According to DFT-PBEsol, a neutral Si vacancy (site 2 of 6) in Ge4Si3 [R3m] (42-atom cell) has a mean outward shift of the defect site's first shell of neighbours of -0.354 Å and a largest shift of a host atom of 0.399 Å.

At the DFT-PBE level, a neutral missing Cd atom (site 3 of 6) in Cd$_{6}$SSe$_{4}$Te [P3m1] (36-atom cell) shows a mean outward shift of the defect site's first shell of neighbours of -0.172 Å and a largest shift of a host atom of 0.296 Å.

According to DFT-PBEsol, a neutral Sc-on-In antisite in ScInN2 [R-3m] (28-atom cell) has a mean outward shift of the defect site's first shell of neighbours of -0.052 Å and a largest shift of a host atom of 0.059 Å.

At the DFT-r2SCAN level, a neutral missing In atom (next to 3 In and 3 Te) in tetraindium tritelluride [R-3m] (28-atom cell) shows a mean outward shift of the defect site's first shell of neighbours of 0.073 Å and a largest shift of a host atom of 0.200 Å.

At the DFT-r2SCAN level, a neutral missing Si atom in EuGe2-type barium silicide (54-atom cell) shows a mean outward shift of the defect site's first shell of neighbours of -0.167 Å and a largest shift of a host atom of 0.282 Å.

According to DFT (LDA), a neutral missing N atom in TaNbN$_{2}$ [P-6m2] (36-atom cell) has a mean outward shift of the defect site's first shell of neighbours of 0.008 Å and a largest shift of a host atom of 0.013 Å.

At the DFT-PBE level, a neutral missing S atom (site 6 of 6) in Mg$_{2}$CdZn$_{3}$S$_{6}$ [P3m1] (36-atom cell) shows a mean outward shift of the defect site's first shell of neighbours of -0.046 Å and a largest shift of a host atom of 0.752 Å.

At the DFT-PBE level, a neutral missing Ti atom (site 2 of 2) in Ti$_{3}$GeO$_{8}$ [P2/m] (48-atom cell) shows a mean outward shift of the defect site's first shell of neighbours of 0.162 Å and a largest shift of a host atom of 0.203 Å.

At the DFT-PBEsol level, a neutral missing K atom (site 2 of 2) in K$_{4}$NaCl$_{5}$ [Immm] (30-atom cell) shows a mean outward shift of the defect site's first shell of neighbours of 0.147 Å and a largest shift of a host atom of 0.194 Å.

According to PBE+D3(BJ), neutral Ti on the Sn site (site 1 of 2) in Ti$_{2}$Sn$_{2}$S$_{7}$Se [P3m1] (36-atom cell) has a mean outward shift of the defect site's first shell of neighbours of -0.102 Å and a largest shift of a host atom of 0.164 Å.

According to DFT-PBEsol, a neutral Cd-on-Zn antisite in MgCd2ZnO4 [R3m] (32-atom cell) has a mean outward shift of the defect site's first shell of neighbours of 0.170 Å and a largest shift of a host atom of 0.244 Å.

According to DFT-PBEsol, a neutral missing P atom (site 5 of 5) in In$_{2}$Ga$_{4}$P$_{5}$As [Pm] (24-atom cell) has a mean outward shift of the defect site's first shell of neighbours of -0.146 Å and a largest shift of a host atom of 0.394 Å.

At the DFT-PBE level, neutral Sc on the In site in ScInO$_{3}$ [P6$_{3}$/mmc] (30-atom cell) shows a mean outward shift of the defect site's first shell of neighbours of -0.049 Å and a largest shift of a host atom of 0.049 Å.

According to DFT-PBE, a neutral B vacancy in KBBF (KBe2BO3F2) [R32] (36-atom cell) has a mean outward shift of the defect site's first shell of neighbours of 0.103 Å and a largest shift of a host atom of 0.103 Å.

According to DFT-PBEsol, a neutral missing Au atom (6-fold site) in Au$_{2}$S$_{3}$I [R-3m] (24-atom cell) has a mean outward shift of the defect site's first shell of neighbours of -0.366 Å and a largest shift of a host atom of 2.915 Å.

According to PBE+D3(BJ), a neutral missing S atom (site 3 of 4) in VW$_{2}$NbS$_{8}$ [Pmm2] (24-atom cell) has a mean outward shift of the defect site's first shell of neighbours of -0.034 Å and a largest shift of a host atom of 0.050 Å.

According to DFT-r2SCAN, a neutral missing Cd atom in Cd$_{2}$HgTe$_{3}$ [I-4m2] (30-atom cell) has a mean outward shift of the defect site's first shell of neighbours of -0.241 Å and a largest shift of a host atom of 0.255 Å.

At the DFT-PBE level, a neutral missing Zn atom (site 1 of 3) in CdZn$_{3}$S$_{4}$ [P3m1] (32-atom cell) shows a mean outward shift of the defect site's first shell of neighbours of 0.031 Å and a largest shift of a host atom of 0.057 Å.

At the PBE+D3(BJ) level, a neutral B vacancy in AlBNP [P3m1] (36-atom cell) shows a mean outward shift of the defect site's first shell of neighbours of -0.069 Å and a largest shift of a host atom of 0.406 Å.

At the DFT-PBEsol level, a neutral missing Cd atom in wurtzite cadmium(II) telluride [P6$_{3}$mc] (36-atom cell) shows a mean outward shift of the defect site's first shell of neighbours of -0.288 Å and a largest shift of a host atom of 0.315 Å.

At the DFT-r2SCAN level, neutral Mo on the Ru site in V$_{2}$MoRu [Fm-3m] (32-atom cell) shows a mean outward shift of the defect site's first shell of neighbours of 0.005 Å and a largest shift of a host atom of 0.017 Å.

According to DFT-PBEsol, a neutral missing I atom in MgScSe$_{2}$I [I-4m2] (25-atom cell) has a mean outward shift of the defect site's first shell of neighbours of 0.212 Å and a largest shift of a host atom of 0.217 Å.

According to rev-vdW-DF2, neutral Se on the Pd site in PdSeS [Pca2$_{1}$] (24-atom cell) has a mean outward shift of the defect site's first shell of neighbours of 0.180 Å and a largest shift of a host atom of 0.258 Å.

According to DFT-PBEsol, a neutral missing Si atom (8-fold site) in Ba$_{3}$Si$_{4}$ [P4$_{2}$/mnm] (28-atom cell) has a mean outward shift of the defect site's first shell of neighbours of -0.159 Å and a largest shift of a host atom of 0.200 Å.